Calculated properties

Calculations on rhombohedral K2Sn2O3 in R-3m with DFT (r2SCAN) yield an elastic tensor component C11 of 92.4 GPa, an elastic tensor component C12 of 24.7 GPa, an elastic tensor component C13 of 5.9 GPa, an elastic tensor component C33 of 54.0 GPa, an elastic tensor component C44 of 15.3 GPa and an elastic tensor component C14 of -0.1 GPa.
With DFT (r2SCAN), we obtain for BaZrO3 (barium zirconate) in Imma a Ba 5p orbital occupancy per atom of 5.9, an occupied Ba 5p band center relative to the valence band maximum of -10.62 eV, a Zr 4d orbital occupancy per atom of 1.8, an occupied Zr 4d band center relative to the valence band maximum of -2.70 eV, an O 2p orbital occupancy per atom of 5.1 and an occupied O 2p band center relative to the valence band maximum of -1.65 eV.
With DFT (r2SCAN), we obtain for Ga11O15N in P1 an elastic tensor component C44 of 124 GPa, an elastic tensor component C55 of 118 GPa, an elastic tensor component C66 of 57.9 GPa, an elastic tensor component C14 of 0.2 GPa, an elastic tensor component C15 of 22.0 GPa and an elastic tensor component C16 of -1.1 GPa.
Calculations on PdGe2 in Pnnm with DFT (r2SCAN) yield an average partial charge on palladium by Bader partitioning of -0.48 e and an average partial charge on germanium by Bader partitioning of 0.24 e.
With DFT (r2SCAN), we obtain for CrPd5P in P4/mmm a formation enthalpy of -0.38 eV atom⁻¹.
With DFT (r2SCAN), we obtain for ordered Hf0.5Zr0.5Co2 in F-43m a magnetic moment at the Hf site of -0.29 Bohr magnetons, a magnetic moment at the Zr site of -0.34 Bohr magnetons and a magnetic moment at the Co site of 1.36 Bohr magnetons.
With DFT (r2SCAN), we obtain for CoFe3Nb2 in R-3m an incompressibility of 177 GPa.
With DFT (r2SCAN), we obtain for ordered Na1.5Li0.5ZrS3 in C2/m a DOS effective mass md* of the conduction band of 0.89 mₑ, an effective conduction band density of states (300 K) of 2.1e+19 cm^-3, an energy of the next conduction band above the lowest one of 0.28 eV, a mh* of 0.91 mₑ, a hole DOS effective mass of 1.8 mₑ and an effective density of states at the valence band edge at room temperature of 5.9e+19 cm^-3.
Calculations on PdY3 in Pnma with DFT (r2SCAN) yield a bare plasma frequency ωpl of 1.53 eV, a Fermi-surface rms average of vF of 1.66 ×10⁵ m/s, a product of resistivity and mean free path of 37.9 ×10⁻¹⁶ Ω m², a lowest free-carrier plasma energy of 1.49 eV, an ωp,max of 1.61 eV and an electrical resistivity times electron mean free path (ρ·λ) for transport along the best axis of 34.2 ×10⁻¹⁶ Ω m².
Calculations on Sc3SbP in Pmmn with DFT (r2SCAN) yield a cell volume per atom of 21.8 Å3/atom.
Calculations on Pt12SrB6 in R-3m with DFT (r2SCAN) yield an imaginary part of the interband dielectric function at 0.5 eV of 49, an imaginary part of the interband dielectric function at 0.75 eV of 47, an imaginary part of the interband dielectric function at 1 eV of 29, an imaginary part of the interband dielectric function at 1.25 eV of 29, an imaginary part of the interband dielectric function at 1.5 eV of 22 and an imaginary part of the interband dielectric function at 2 eV of 19.
Calculations on Hf4C2Se in R-3m with DFT (r2SCAN) yield a bare plasma frequency ωpl of 2.41 eV, a Fermi-surface rms average of vF of 3.72 ×10⁵ m/s, a product of resistivity and mean free path of 34.6 ×10⁻¹⁶ Ω m², a lowest free-carrier plasma energy of 1.03 eV, an ωp,max of 2.86 eV and an electrical resistivity times electron mean free path (ρ·λ) for transport along the best axis of 24.9 ×10⁻¹⁶ Ω m².